DFT results

With PW91, we obtain for ordered InAs0.2Sb0.8 (space group P4/mmm) (remark: doubtful) a density of states within about 0.2 eV of the Fermi level of 0.501 states/eV per atom.

With GGA-PBE, we obtain for AuAgIn (space group P63/mmc) a density of states within about 0.2 eV of the Fermi level of 0.223 states/eV per atom.

With r²SCAN, we obtain for a two-dimensional crystal of ordered Sn0.5Ge0.5SSe (remark: doubtful) an ionization energy of 6.05 eV.

With SCAN, we obtain for a two-dimensional crystal of ordered W0.5Mo0.5Se2 (ε_biax = +1% in plane) a theoretical smallest direct gap of 1.444 eV.